Simulation summary

We ran PBEsol ΔSCF on r2SCAN+rVV10 geometries on a surface Ga atom (bonded to 5 O; 1.7 Å below the adsorbate-free surface's top heavy atom) beside reacted SiHMe3 (split into C3H9Si (on O) and H (on Ga)) on bare (010) face of beta-Ga2O3 (coverage = 0.73/nm2) (remark: its lab check passed, but had no case like this; the surface is metastable, as it has a lower form; other products may be lower) and found that its Ga 2p3/2 core-level shift with respect to the substrate line is 0.06 eV.